Relaxed structures from a DFT study of these cases:
- a 2-atom Ag cluster on α-cristobalite SiO2(101) with 2.4 OSiMe3 and 2.4 OH per nm²
- a single Ag adatom on α-cristobalite SiO2(101) with 2.4 OSiMe3 and 2.4 OH per nm²
- a 3-atom Ag cluster on α-cristobalite SiO2(101) with 2.4 OSiMe3 and 2.4 OH per nm²
- a 4-atom Ag cluster on α-cristobalite SiO2(101) with 2.4 OSiMe3 and 2.4 OH per nm²
- a 5-atom Ag cluster on α-cristobalite SiO2(101) with 2.4 OSiMe3 and 2.4 OH per nm²
- a 6-atom Ag cluster on α-cristobalite SiO2(101) with 2.4 OSiMe3 and 2.4 OH per nm²

They can include metastable forms and reference structures, such as a clean host or a free molecule. Learned potentials proposed many of the starting structures, and made any amorphous part.

A slab (Ag3C12H48O64Si36, net moment 1 μB), relaxed in r2SCAN+rVV10 with the first 40 atoms held:
163
Lattice="12.8567 0 0 -2.0524 12.6918 0 0 0 30.6" pbc="T T F"
H 7.08 2.814 2
H 3.353 5.987 2
H -0.375 9.16 2
H 8.755 12.333 2
H 1.73 0.184 2.474
H 10.859 3.357 2.474
H 7.132 6.53 2.474
H 3.405 9.703 2.474
O 5.86 1.102 3.332
O 2.133 4.275 3.332
O 11.262 7.448 3.332
O 7.535 10.621 3.332
Si 6.589 2.542 3.355
Si 2.862 5.715 3.355
Si -0.866 8.888 3.355
Si 8.264 12.061 3.355
Si 2.254 0.294 3.843
O 9.266 0.518 3.774
Si 11.383 3.467 3.843
O 5.539 3.691 3.774
Si 7.656 6.64 3.843
O 1.812 6.864 3.774
Si 3.929 9.813 3.843
O 10.942 10.037 3.774
O 0 2.816 3.898
O 9.129 5.989 3.898
O 5.402 9.162 3.898
O 1.675 12.335 3.898
Si 5.232 0.017 4.345
O 2.383 1.84 4.29
Si 1.505 3.19 4.345
O 11.512 5.013 4.29
Si 10.634 6.363 4.345
O 7.785 8.186 4.29
Si 6.907 9.536 4.345
O 4.058 11.358 4.29
O 7.806 2.577 4.414
O 4.078 5.75 4.414
O 0.351 8.923 4.414
O 9.48 12.096 4.414
Si 9.104 1.725 4.831
Si 5.374 4.891 4.846
Si 1.65 8.066 4.847
O 10.412 2.67 4.866
O 6.682 5.841 4.865
O 2.955 9.017 4.865
Si 10.777 11.236 4.855
O -0.773 12.187 4.865
O 5.286 0.646 5.829
O 1.559 3.801 5.843
O 10.689 6.983 5.837
O 6.912 10.147 5.855
O 8.864 1.14 6.308
O 5.154 4.286 6.325
O 1.448 7.479 6.336
O 10.562 10.658 6.348
O 0.394 1.921 7.236
O 9.48 5.109 7.193
O 5.778 8.255 7.234
O 2.013 11.452 7.175
Si 4.759 0.218 7.288
Si 1.068 3.389 7.324
Si 10.179 6.566 7.31
Si 6.439 9.726 7.348
O 11.024 0.589 7.714
Si 9.542 1.21 7.763
O 3.665 1.287 7.795
O 7.294 3.738 7.786
Si 5.796 4.342 7.805
O -0.032 4.449 7.844
O 3.558 6.937 7.848
Si 2.07 7.554 7.826
O 9.091 7.638 7.823
O -0.185 10.128 7.847
Si -1.687 10.713 7.848
O 5.352 10.781 7.935
O 5.984 0.233 8.337
Si 12.499 0.935 8.282
O 9.644 2.725 8.327
Si 8.796 4.101 8.261
O 5.888 5.863 8.344
Si 5.072 7.266 8.31
O 2.146 9.085 8.349
Si 1.33 10.473 8.276
O 2.292 3.423 8.378
O 11.402 6.566 8.362
O 7.678 9.755 8.383
O -1.607 12.233 8.405
O 8.613 0.327 8.731
Si 3.558 2.523 8.834
O 4.886 3.445 8.79
Si -0.166 5.715 8.842
O 1.14 6.666 8.795
O 10.258 9.809 8.824
Si 5.233 12.114 8.836
Si 8.942 8.869 8.867
O 5.192 8.003 9.738
O 1.456 11.161 9.749
O 12.45 1.597 9.759
O 8.852 4.739 9.752
H 12.153 2.508 9.851
H 8.354 5.546 9.917
H 1.1 12.045 9.898
O 3.357 1.911 10.306
H 7.546 2.316 10.348
O -0.345 5.165 10.346
O 8.741 8.272 10.341
H 4.47 7.968 10.41
O 5.077 11.836 10.437
H -0.02 8.112 10.846
H 11.075 7.947 10.895
H 5.973 1.855 10.99
H 6.528 6.246 10.989
H 7.968 12.14 11.013
H 9.947 1.197 11.147
H 6.3 9.777 11.052
C 7.039 1.892 11.217
H 3.499 4.832 11.23
Ag 3.482 10.242 11.257
C -0.862 7.741 11.443
Si 7.726 0.211 11.628
C 9.594 0.266 11.597
H 0.762 3.185 11.634
H 4.988 4.064 11.771
Si -0.601 5.937 11.805
Si 7.963 8.12 11.803
Si 3.125 2.454 11.869
C 7.118 6.458 11.883
H 0.886 1.464 11.987
H 7.19 2.589 12.047
C 3.916 4.14 11.97
H 9.948 5.064 12.019
Ag 2.69 7.9 12.041
C 6.763 9.513 12.001
H 7.809 5.631 12.063
C 1.303 2.444 12.224
H 1.829 5.886 12.268
H -0.871 8.331 12.362
H 7.275 10.39 12.399
H 10.008 0.206 12.607
C 10.864 5.005 12.608
H 11.15 3.949 12.662
H 6.412 6.472 12.72
H 5.961 9.241 12.694
H 3.73 0.22 12.755
C 0.918 5.807 12.885
C 3.95 1.261 13.027
H 5.032 1.381 13.049
H 3.789 4.592 12.957
H 9.755 9.191 13.135
H 9.896 7.433 13.239
C 9.19 8.258 13.195
Ag 1.636 10.097 13.224
H 1.121 2.64 13.283
H 4.005 11.998 13.263
C 5.059 12.293 13.274
H 1.005 4.867 13.43
H 10.659 5.342 13.626
H 0.911 6.622 13.618
H 5.635 11.44 13.631
H 7.215 0.404 14.011
H 3.58 1.405 14.046
H 8.633 8.271 14.137

A slab (Ag3C12H48O64Si36, net moment 1 μB), relaxed in r2SCAN+rVV10 with the first 40 atoms held:
163
Lattice="12.8567 0 0 -2.0524 12.6918 0 0 0 30.6" pbc="T T F"
H 7.08 2.814 2
H 3.353 5.987 2
H -0.375 9.16 2
H 8.755 12.333 2
H 1.73 0.184 2.474
H 10.859 3.357 2.474
H 7.132 6.53 2.474
H 3.405 9.703 2.474
O 5.86 1.102 3.332
O 2.133 4.275 3.332
O 11.262 7.448 3.332
O 7.535 10.621 3.332
Si 6.589 2.542 3.355
Si 2.862 5.715 3.355
Si -0.866 8.888 3.355
Si 8.264 12.061 3.355
Si 2.254 0.294 3.843
O 9.266 0.518 3.774
Si 11.383 3.467 3.843
O 5.539 3.691 3.774
Si 7.656 6.64 3.843
O 1.812 6.864 3.774
Si 3.929 9.813 3.843
O 10.942 10.037 3.774
O 0 2.816 3.898
O 9.129 5.989 3.898
O 5.402 9.162 3.898
O 1.675 12.335 3.898
Si 5.232 0.017 4.345
O 2.383 1.84 4.29
Si 1.505 3.19 4.345
O 11.512 5.013 4.29
Si 10.634 6.363 4.345
O 7.785 8.186 4.29
Si 6.907 9.536 4.345
O 4.058 11.358 4.29
O 7.806 2.577 4.414
O 4.078 5.75 4.414
O 0.351 8.923 4.414
O 9.48 12.096 4.414
Si 9.102 1.725 4.829
Si 5.377 4.892 4.849
Si 1.647 8.067 4.84
O 10.411 2.668 4.865
O 6.681 5.846 4.863
O 2.956 9.014 4.864
Si 10.779 11.234 4.852
O -0.777 12.193 4.864
O 5.256 0.617 5.843
O 1.567 3.832 5.829
O 10.679 6.989 5.835
O 6.931 10.144 5.852
O 8.851 1.132 6.3
O 5.191 4.301 6.34
O 1.415 7.474 6.319
O 10.596 10.629 6.339
O 0.436 1.937 7.192
O 9.52 5.106 7.212
Si 4.801 0.226 7.345
Si 1.1 3.409 7.311
Si 10.198 6.571 7.318
O 5.772 8.277 7.258
Si 6.457 9.739 7.345
O 2.078 11.448 7.313
O 11.057 0.598 7.628
Si 9.564 1.194 7.737
O 3.576 6.904 7.719
O 7.329 3.772 7.83
Si 5.826 4.361 7.825
Si 2.093 7.535 7.78
Si -1.643 10.694 7.835
O 3.718 1.304 7.86
O -0.022 4.437 7.854
O 9.109 7.627 7.861
O -0.142 10.11 7.872
O 5.371 10.789 7.921
Si 12.527 0.928 8.188
O 6.081 0.29 8.326
O 9.688 2.708 8.293
Si 8.848 4.089 8.278
O 11.448 6.588 8.342
Si 5.049 7.255 8.283
O 2.206 9.046 8.336
O -1.575 12.239 8.33
O 2.324 3.444 8.352
O 5.903 5.887 8.37
O 7.696 9.752 8.38
Si 1.368 10.437 8.365
O 8.697 0.295 8.735
O 4.912 3.48 8.812
Si -0.134 5.724 8.827
O 1.189 6.647 8.775
O 10.285 9.808 8.812
Si 3.583 2.558 8.867
Si 8.96 8.879 8.88
Si 5.286 12.115 8.85
O 12.472 1.59 9.692
H 12.067 2.457 9.814
O 8.976 4.68 9.78
O 5.008 7.859 9.789
H 4.587 8.712 9.928
O 1.452 11.044 9.857
H 8.4 5.406 10.039
O -0.309 5.221 10.347
H 0.642 11.339 10.318
O 3.335 2.05 10.364
O 8.758 8.332 10.374
O 5.138 11.748 10.406
H 7.602 2.217 10.591
H -0.155 8.273 10.765
H 6.648 6.088 10.888
H 5.953 1.74 10.996
H 10.978 7.838 10.993
H 9.887 0.718 11.146
H 6.378 9.847 11.146
Ag 0.371 0.089 11.346
C 6.983 1.741 11.356
H 3.862 4.928 11.362
C -0.883 7.797 11.434
H 0.881 3.435 11.522
Si 7.592 0.016 11.721
H 2.062 6.746 11.651
Ag -1.221 10.308 11.747
H 5.25 3.946 11.815
Si -0.29 6.059 11.785
C 7.23 6.311 11.786
Si 7.949 8.032 11.798
C 9.444 0.103 11.934
Si 3.2 2.595 11.928
H 7.888 11.823 11.91
H 7.97 5.526 11.956
C 4.207 4.158 12.056
C 6.611 9.29 12.052
H 7.034 2.371 12.249
C 1.398 2.877 12.304
H 0.887 1.911 12.447
C 1.433 6.31 12.433
H -0.878 8.292 12.422
H 5.69 8.815 12.396
H 10.433 5.084 12.509
H 6.522 6.249 12.619
H 3.363 0.314 12.822
H 1.922 5.411 12.795
H 6.927 10.005 12.813
H 9.694 0.565 12.894
C 11.439 5.139 12.934
H 3.641 11.747 12.964
H 4.881 1.185 13.1
C 3.798 1.282 13.089
H 11.789 4.116 13.084
H 4.176 4.58 13.064
H 9.902 7.392 13.231
C 9.13 8.159 13.228
C 4.685 11.966 13.196
H 1.278 3.403 13.254
H 1.396 7.027 13.258
H 9.611 9.144 13.27
H 5.157 11.037 13.513
Ag 10.672 11.801 13.805
H 11.374 5.617 13.914
H 4.704 12.654 14.045
H 3.47 1.514 14.106
H 8.554 8.05 14.153

A slab (Ag3C12H48O64Si36, net moment 1 μB), relaxed in PBEsol with the first 40 atoms held:
163
Lattice="12.8567 0 0 -2.0524 12.6918 0 0 0 30.6" pbc="T T F"
H 7.08 2.814 2
H 3.353 5.987 2
H -0.375 9.16 2
H 8.755 12.333 2
H 1.73 0.184 2.474
H 10.859 3.357 2.474
H 7.132 6.53 2.474
H 3.405 9.703 2.474
O 5.86 1.102 3.332
O 2.133 4.275 3.332
O 11.262 7.448 3.332
O 7.535 10.621 3.332
Si 6.589 2.542 3.355
Si 2.862 5.715 3.355
Si -0.866 8.888 3.355
Si 8.264 12.061 3.355
Si 2.254 0.294 3.843
O 9.266 0.518 3.774
Si 11.383 3.467 3.843
O 5.539 3.691 3.774
Si 7.656 6.64 3.843
O 1.812 6.864 3.774
Si 3.929 9.813 3.843
O 10.942 10.037 3.774
O 0 2.816 3.898
O 9.129 5.989 3.898
O 5.402 9.162 3.898
O 1.675 12.335 3.898
Si 5.232 0.017 4.345
O 2.383 1.84 4.29
Si 1.505 3.19 4.345
O 11.512 5.013 4.29
Si 10.634 6.363 4.345
O 7.785 8.186 4.29
Si 6.907 9.536 4.345
O 4.058 11.358 4.29
O 7.806 2.577 4.414
O 4.078 5.75 4.414
O 0.351 8.923 4.414
O 9.48 12.096 4.414
Si 1.65 8.068 4.844
Si 9.104 1.719 4.854
O 10.417 2.667 4.883
Si 5.381 4.887 4.867
O 6.684 5.849 4.882
O 2.963 9.016 4.884
Si 10.781 11.237 4.859
O -0.766 12.191 4.882
O 5.274 0.627 5.856
O 1.531 3.799 5.86
O 10.649 6.964 5.854
O 6.963 10.148 5.853
O 8.857 1.127 6.34
O 1.398 7.47 6.323
O 5.211 4.28 6.365
O 10.58 10.645 6.355
O 0.397 1.889 7.249
O 2.121 11.39 7.245
Si 4.823 0.181 7.349
O 9.573 5.062 7.325
O 5.892 8.222 7.275
Si 1.068 3.363 7.356
Si 10.226 6.548 7.369
Si 6.532 9.712 7.353
O 3.63 6.917 7.629
O 11.041 0.529 7.705
Si 9.553 1.165 7.803
Si 2.128 7.503 7.763
O -0.108 10.097 7.805
Si -1.615 10.691 7.837
O 3.703 1.204 7.923
O 7.339 3.736 7.918
Si 5.829 4.315 7.871
O 9.137 7.607 7.931
O 5.395 10.728 7.91
O -0.031 4.391 7.962
Si 12.509 0.89 8.293
O 11.531 6.629 8.326
Si 5.083 7.231 8.268
Si 1.402 10.396 8.314
O 6.081 0.218 8.374
O 9.674 2.667 8.4
O 2.321 3.381 8.383
Si 8.854 4.081 8.408
O 5.876 5.838 8.437
O 2.241 9.009 8.36
O 7.773 9.783 8.386
O -1.536 12.213 8.415
O 8.679 0.256 8.818
O 4.918 3.382 8.839
O 1.287 6.577 8.774
O 10.362 9.794 8.848
Si 3.563 2.487 8.912
Si -0.097 5.732 8.885
Si 9.02 8.881 8.927
Si 5.294 12.027 8.879
O 12.447 1.516 9.797
O 8.989 4.797 9.845
O 4.974 7.878 9.78
O 1.477 10.982 9.83
H 11.965 2.356 9.9
H 4.597 8.773 9.869
H 0.837 11.67 10.086
O 3.338 1.988 10.433
O -0.284 5.364 10.443
O 5.109 11.517 10.405
O 8.784 8.417 10.45
H 8.361 4.718 10.604
H 0.048 8.481 10.575
H 7.191 1.815 10.812
H -0.823 12.431 10.816
H 5.449 1.39 11.019
H 11.232 8.099 11.048
H 0.911 3.502 11.222
H 8.884 11.435 11.212
H 2.303 7.058 11.375
C -0.578 8.065 11.381
C 6.446 1.363 11.489
Ag 5.351 6.277 11.556
H 6.149 9.622 11.591
H 10.411 10.657 11.694
Si 2.481 1.658 11.836
Ag 5.458 3.74 11.787
Si -0.014 6.335 11.796
C -0.282 12.626 11.757
Si 4.927 12.305 11.872
Si 8.569 9.071 11.973
C 9.346 10.765 11.955
H 0.464 11.838 11.951
C 1.141 2.909 12.118
H 9.325 0.337 12.205
H 2.345 5.482 12.188
C 1.817 6.448 12.155
H 6.412 7.984 12.308
H -0.464 8.732 12.252
C 6.737 9.054 12.327
H 2.737 11.216 12.256
H 0.213 2.406 12.43
H 6.472 1.915 12.456
H -1.04 12.539 12.554
Ag 7.512 5.112 12.785
C 3.679 11.303 12.821
C 6.526 12.482 12.802
H 1.44 3.606 12.916
H 10.815 5.454 12.924
H 9.284 11.255 12.939
H 4.069 10.284 12.977
H 1.981 6.952 13.122
H 6.963 11.525 13.113
C 11.882 5.554 13.184
H 8.98 6.967 13.214
H 4.42 0.936 13.268
C 3.644 1.713 13.296
C 9.352 8.015 13.286
H 10.448 7.989 13.252
H 6.511 9.421 13.342
H 4.134 2.704 13.41
H -0.588 4.55 13.411
H 8.381 0.388 13.709
H 3.466 11.733 13.812
H -0.904 6.159 14.103
H 3.044 1.553 14.21
H 9.044 8.4 14.273

A slab (Ag3C12H48O64Si36, net moment 1 μB), relaxed in rev-vdW-DF2 with the first 40 atoms held:
163
Lattice="12.8567 0 0 -2.0524 12.6918 0 0 0 30.6" pbc="T T F"
H 7.08 2.814 2
H 3.353 5.987 2
H -0.375 9.16 2
H 8.755 12.333 2
H 1.73 0.184 2.474
H 10.859 3.357 2.474
H 7.132 6.53 2.474
H 3.405 9.703 2.474
O 5.86 1.102 3.332
O 2.133 4.275 3.332
O 11.262 7.448 3.332
O 7.535 10.621 3.332
Si 6.589 2.542 3.355
Si 2.862 5.715 3.355
Si -0.866 8.888 3.355
Si 8.264 12.061 3.355
Si 2.254 0.294 3.843
O 9.266 0.518 3.774
Si 11.383 3.467 3.843
O 5.539 3.691 3.774
Si 7.656 6.64 3.843
O 1.812 6.864 3.774
Si 3.929 9.813 3.843
O 10.942 10.037 3.774
O 0 2.816 3.898
O 9.129 5.989 3.898
O 5.402 9.162 3.898
O 1.675 12.335 3.898
Si 5.232 0.017 4.345
O 2.383 1.84 4.29
Si 1.505 3.19 4.345
O 11.512 5.013 4.29
Si 10.634 6.363 4.345
O 7.785 8.186 4.29
Si 6.907 9.536 4.345
O 4.058 11.358 4.29
O 7.806 2.577 4.414
O 4.078 5.75 4.414
O 0.351 8.923 4.414
O 9.48 12.096 4.414
Si 1.649 8.066 4.85
Si 9.102 1.717 4.86
O 10.42 2.666 4.894
Si 5.38 4.884 4.875
O 6.687 5.848 4.892
O 2.965 9.016 4.893
Si 10.78 11.235 4.864
O -0.765 12.193 4.892
O 10.645 6.987 5.848
O 6.976 10.172 5.846
O 5.27 0.654 5.851
O 1.53 3.816 5.857
O 8.848 1.119 6.348
O 1.392 7.46 6.328
O 5.209 4.271 6.376
O 10.584 10.628 6.357
O 5.885 8.231 7.224
O 2.102 11.414 7.217
Si 4.807 0.209 7.345
O 0.389 1.904 7.25
O 9.569 5.067 7.298
Si 6.519 9.727 7.338
Si 1.049 3.389 7.353
Si 10.207 6.566 7.36
O 3.633 6.894 7.632
O 11.042 0.508 7.705
Si 9.555 1.155 7.809
Si 2.135 7.499 7.766
O -0.099 10.073 7.825
Si -1.606 10.678 7.839
O 3.684 1.229 7.934
O 7.34 3.72 7.945
Si 5.833 4.321 7.885
O -0.06 4.419 7.946
O 9.098 7.611 7.922
O 5.369 10.743 7.881
Si 5.094 7.244 8.246
Si 12.513 0.883 8.289
O 11.509 6.665 8.324
O 2.275 9.018 8.344
Si 1.421 10.402 8.299
O 6.064 0.237 8.377
O 9.691 2.665 8.401
O 2.299 3.42 8.39
Si 8.869 4.084 8.398
O 5.903 5.856 8.431
O 7.744 9.797 8.398
O -1.513 12.212 8.401
O 8.672 0.255 8.83
O 1.278 6.594 8.787
O 10.35 9.791 8.843
Si 3.536 2.518 8.926
O 4.9 3.411 8.864
Si -0.119 5.759 8.88
Si 8.996 8.887 8.925
Si 5.276 12.031 8.873
O 4.992 7.951 9.734
O 12.446 1.508 9.799
O 9.023 4.843 9.818
H 4.535 8.811 9.795
O 1.528 11.013 9.81
H 11.937 2.329 9.915
H 0.922 11.735 10.046
O -0.313 5.399 10.441
O 5.094 11.508 10.399
O 3.283 2.027 10.45
O 8.773 8.437 10.459
H 0.073 8.502 10.471
H 8.459 4.704 10.612
H 7.077 1.834 10.724
H 5.368 1.34 10.95
H -0.839 12.417 10.877
H 11.249 8.204 10.971
H 8.764 11.539 10.954
H 0.794 3.487 11.229
C -0.562 8.144 11.297
C 6.361 1.36 11.415
H 10.341 10.846 11.393
H 2.269 7.252 11.605
H 6.123 9.622 11.559
Ag 5.345 3.865 11.745
Ag 5.376 6.428 11.655
C 9.295 10.945 11.715
Si -0.058 6.406 11.777
C -0.291 12.641 11.804
Si 2.428 1.696 11.864
Si 8.579 9.231 11.926
Si 4.91 12.336 11.851
H 2.306 5.531 12.02
H 0.481 11.878 11.985
H 9.301 0.427 12.088
C 1.059 2.928 12.134
H -0.414 8.842 12.137
C 1.77 6.473 12.204
C 6.755 9.174 12.336
H 2.741 11.233 12.306
H 6.352 1.944 12.357
H 6.498 8.099 12.444
H 0.154 2.409 12.485
H -1.025 12.539 12.62
H 9.285 11.514 12.657
H 10.716 5.563 12.822
C 3.695 11.327 12.847
C 6.516 12.638 12.754
H 1.354 3.654 12.905
Ag 7.514 5.064 12.853
H 4.087 10.311 13.008
C 11.765 5.668 13.143
H 6.978 11.747 13.191
H 4.368 1.04 13.347
H 1.907 6.733 13.267
H 9.126 7.268 13.341
C 9.428 8.33 13.321
H 10.522 8.38 13.291
H 6.533 9.641 13.306
C 3.564 1.786 13.352
H -0.735 4.663 13.409
H 4.013 2.787 13.492
H 8.36 0.656 13.572
H 3.499 11.768 13.836
H 11.783 6.287 14.052
H 2.939 1.596 14.242
H 9.093 8.781 14.271

A slab (Ag3C12H48O64Si36, net moment 1 μB), relaxed in PBEsol with the first 40 atoms held:
163
Lattice="12.8567 0 0 -2.0524 12.6918 0 0 0 30.6" pbc="T T F"
H 7.08 2.814 2
H 3.353 5.987 2
H -0.375 9.16 2
H 8.755 12.333 2
H 1.73 0.184 2.474
H 10.859 3.357 2.474
H 7.132 6.53 2.474
H 3.405 9.703 2.474
O 5.86 1.102 3.332
O 2.133 4.275 3.332
O 11.262 7.448 3.332
O 7.535 10.621 3.332
Si 6.589 2.542 3.355
Si 2.862 5.715 3.355
Si -0.866 8.888 3.355
Si 8.264 12.061 3.355
Si 2.254 0.294 3.843
O 9.266 0.518 3.774
Si 11.383 3.467 3.843
O 5.539 3.691 3.774
Si 7.656 6.64 3.843
O 1.812 6.864 3.774
Si 3.929 9.813 3.843
O 10.942 10.037 3.774
O 0 2.816 3.898
O 9.129 5.989 3.898
O 5.402 9.162 3.898
O 1.675 12.335 3.898
Si 5.232 0.017 4.345
O 2.383 1.84 4.29
Si 1.505 3.19 4.345
O 11.512 5.013 4.29
Si 10.634 6.363 4.345
O 7.785 8.186 4.29
Si 6.907 9.536 4.345
O 4.058 11.358 4.29
O 7.806 2.577 4.414
O 4.078 5.75 4.414
O 0.351 8.923 4.414
O 9.48 12.096 4.414
Si 9.105 1.723 4.845
O 10.418 2.67 4.884
Si 5.377 4.889 4.857
O 6.687 5.843 4.883
Si 1.653 8.065 4.859
O 2.961 9.02 4.881
Si 10.78 11.236 4.866
O -0.766 12.19 4.882
O 5.296 0.648 5.839
O 10.684 6.984 5.847
O 1.558 3.8 5.854
O 6.909 10.134 5.871
O 8.856 1.138 6.33
O 5.149 4.283 6.343
O 1.454 7.479 6.356
O 10.569 10.665 6.371
O 9.475 5.111 7.22
O 2.046 11.449 7.206
Si 4.786 0.223 7.314
O 0.406 1.914 7.267
Si 1.079 3.388 7.347
Si 10.179 6.571 7.332
O 5.78 8.263 7.313
Si 6.454 9.734 7.386
O 11.032 0.576 7.719
Si 9.551 1.216 7.787
O 3.678 1.286 7.828
O 7.302 3.712 7.799
Si 5.808 4.34 7.825
O -0.03 4.444 7.882
O 3.571 6.925 7.888
Si 2.083 7.556 7.853
O 9.089 7.644 7.859
O -0.161 10.14 7.871
Si -1.671 10.723 7.876
O 5.371 10.799 7.982
Si 12.496 0.939 8.321
Si 8.799 4.099 8.296
Si 1.355 10.483 8.321
O 6.009 0.262 8.376
O 9.677 2.734 8.353
O 2.306 3.432 8.407
O 5.927 5.861 8.372
O 11.411 6.581 8.384
Si 5.081 7.255 8.387
O 2.166 9.085 8.396
O 7.706 9.784 8.416
O -1.597 12.239 8.46
O 8.638 0.35 8.799
O 4.903 3.454 8.837
O 1.151 6.671 8.835
Si 3.572 2.526 8.874
Si -0.162 5.721 8.877
Si 8.96 8.879 8.911
O 10.292 9.807 8.865
Si 5.252 12.132 8.895
O 12.418 1.602 9.805
O 8.839 4.715 9.803
O 1.473 11.171 9.802
H 12.156 2.537 9.87
O 5.204 7.881 9.872
H 1.174 12.093 9.916
H 8.282 5.492 9.987
O 3.367 1.905 10.351
O -0.349 5.18 10.393
H 4.406 8.106 10.437
O 8.766 8.304 10.4
O 5.083 11.845 10.504
H 7.676 2.369 10.559
H 0.049 8.167 10.855
H 11.13 8.007 10.978
H 6.062 1.896 11.14
H 10.047 1.04 11.179
H 6.52 6.284 11.212
H 6.343 9.805 11.173
H 7.986 11.96 11.2
Ag 3.482 10.281 11.336
C 7.134 1.895 11.391
H 3.713 4.77 11.478
C -0.776 7.799 11.491
H 0.83 3.301 11.647
Si 7.775 0.18 11.73
C 9.643 0.162 11.704
Si 3.124 2.383 11.943
Si -0.496 5.999 11.853
Si 8.035 8.139 11.896
H 0.799 1.558 11.985
H 7.994 5.626 12.024
C 7.259 6.447 12.013
H 5.112 3.853 12.073
H 1.968 5.988 12.067
Ag 2.675 7.975 12.132
C 6.771 9.474 12.131
C 1.295 2.505 12.248
C 4.027 3.996 12.199
H 10.08 5.114 12.237
H 7.281 2.533 12.278
H -0.741 8.395 12.418
H 7.231 10.338 12.636
H 10.038 0.168 12.733
H 3.479 0.049 12.77
C 11.031 5.097 12.79
C 1.121 5.903 12.795
H 5.932 9.113 12.752
H 11.329 4.042 12.91
C 3.829 1.062 13.045
H 4.929 1.054 13.029
H 6.708 6.389 12.967
H 9.848 9.296 13.139
H 3.853 4.392 13.212
C 9.305 8.343 13.246
H 1.1 2.71 13.314
H 1.3 4.968 13.344
H 10.04 7.529 13.291
H 4.028 11.915 13.335
C 5.085 12.244 13.367
H 1.155 6.735 13.529
Ag 1.925 10.133 13.541
H 5.673 11.398 13.747
H 10.869 5.516 13.796
H 7.204 0.371 14.105
H 3.514 1.237 14.087
H 8.771 8.371 14.211

A slab (Ag3C12H48O64Si36, net moment 1 μB), relaxed in rev-vdW-DF2 with the first 40 atoms held:
163
Lattice="12.8567 0 0 -2.0524 12.6918 0 0 0 30.6" pbc="T T F"
H 7.08 2.814 2
H 3.353 5.987 2
H -0.375 9.16 2
H 8.755 12.333 2
H 1.73 0.184 2.474
H 10.859 3.357 2.474
H 7.132 6.53 2.474
H 3.405 9.703 2.474
O 5.86 1.102 3.332
O 2.133 4.275 3.332
O 11.262 7.448 3.332
O 7.535 10.621 3.332
Si 6.589 2.542 3.355
Si 2.862 5.715 3.355
Si -0.866 8.888 3.355
Si 8.264 12.061 3.355
Si 2.254 0.294 3.843
O 9.266 0.518 3.774
Si 11.383 3.467 3.843
O 5.539 3.691 3.774
Si 7.656 6.64 3.843
O 1.812 6.864 3.774
Si 3.929 9.813 3.843
O 10.942 10.037 3.774
O 0 2.816 3.898
O 9.129 5.989 3.898
O 5.402 9.162 3.898
O 1.675 12.335 3.898
Si 5.232 0.017 4.345
O 2.383 1.84 4.29
Si 1.505 3.19 4.345
O 11.512 5.013 4.29
Si 10.634 6.363 4.345
O 7.785 8.186 4.29
Si 6.907 9.536 4.345
O 4.058 11.358 4.29
O 7.806 2.577 4.414
O 4.078 5.75 4.414
O 0.351 8.923 4.414
O 9.48 12.096 4.414
Si 9.104 1.721 4.849
O 10.42 2.67 4.893
Si 5.375 4.886 4.864
O 6.689 5.841 4.892
Si 1.651 8.062 4.866
O 2.963 9.018 4.892
Si 10.777 11.232 4.873
O -0.764 12.187 4.893
O 5.294 0.647 5.843
O 10.694 6.994 5.847
O 1.565 3.809 5.854
O 6.908 10.153 5.87
O 8.849 1.122 6.33
O 5.135 4.27 6.348
O 1.436 7.467 6.361
O 10.548 10.645 6.374
O 0.396 1.903 7.24
O 9.462 5.104 7.185
O 2.02 11.439 7.205
Si 4.758 0.222 7.31
Si 1.06 3.387 7.338
Si 10.166 6.569 7.324
O 5.765 8.254 7.259
Si 6.427 9.737 7.375
O 11.028 0.548 7.728
Si 9.546 1.197 7.79
O 3.639 1.291 7.8
O 7.292 3.688 7.8
Si 5.795 4.322 7.833
O 9.061 7.641 7.836
O -0.066 4.44 7.851
O 3.559 6.891 7.88
Si 2.068 7.53 7.86
O -0.181 10.087 7.863
Si -1.687 10.695 7.881
O 5.327 10.792 7.97
Si 12.504 0.922 8.308
O 9.679 2.724 8.348
Si 8.797 4.09 8.275
Si 5.075 7.252 8.348
Si 1.334 10.454 8.312
O 5.971 0.262 8.389
O 2.272 3.435 8.423
O 5.922 5.853 8.374
O 11.38 6.569 8.404
O 2.167 9.066 8.403
O 7.664 9.772 8.431
O -1.579 12.222 8.447
O 8.616 0.335 8.79
O 4.88 3.441 8.844
O 1.132 6.647 8.843
Si 3.54 2.515 8.872
Si -0.188 5.697 8.882
Si 8.925 8.861 8.911
O 10.258 9.8 8.879
Si 5.22 12.125 8.897
O 12.442 1.599 9.79
O 8.841 4.743 9.773
O 5.192 7.985 9.789
O 1.432 11.154 9.798
H 12.147 2.523 9.868
H 8.338 5.563 9.918
H 1.096 12.062 9.923
O 3.337 1.867 10.342
O -0.364 5.121 10.387
O 8.728 8.24 10.388
H 7.638 2.4 10.482
H 4.458 7.963 10.461
O 5.065 11.857 10.511
H 11.078 7.936 10.927
H -0.001 8.062 10.901
H 6.031 1.907 11.047
H 6.472 6.255 11.129
H 6.299 9.789 11.112
H 8.009 12.112 11.056
H 10.017 1.183 11.177
C 7.095 1.936 11.317
H 3.457 4.815 11.308
Ag 3.321 10.327 11.397
C -0.865 7.713 11.491
C 9.65 0.256 11.638
Si 7.77 0.232 11.7
H 0.721 3.124 11.68
H 4.967 4.038 11.824
Si 3.099 2.412 11.923
Si -0.639 5.896 11.862
Si 7.965 8.114 11.879
C 3.889 4.107 12.035
H 9.906 4.977 11.999
C 7.12 6.446 11.995
H 0.855 1.395 12.058
H 7.822 5.608 12.117
C 6.767 9.521 12.067
H 7.214 2.601 12.188
C 1.27 2.389 12.282
Ag 2.898 7.891 12.26
H 1.783 5.886 12.39
H -0.872 8.31 12.416
H 7.298 10.396 12.464
C 10.802 4.951 12.632
H 10.071 0.197 12.655
H 11.109 3.895 12.727
H 3.679 0.169 12.845
H 5.961 9.259 12.771
H 6.465 6.452 12.883
H 3.768 4.541 13.04
C 0.856 5.76 12.984
C 3.929 1.217 13.088
H 5.02 1.317 13.089
H 9.785 9.22 13.177
H 1.092 2.6 13.347
H 9.91 7.451 13.344
C 9.207 8.288 13.267
H 4.079 12.031 13.403
C 5.138 12.333 13.377
H 0.94 4.806 13.522
H 10.547 5.312 13.639
Ag 1.697 10.012 13.553
H 0.809 6.571 13.73
H 5.733 11.486 13.742
H 7.312 0.47 14.094
H 3.576 1.4 14.116
H 8.64 8.339 14.213
